DFT results

Zr₄PtCu (I422, no. 97), (100)-plane biaxial strain: +2% by EAM (force field) → V/N 19.7 Å3/atom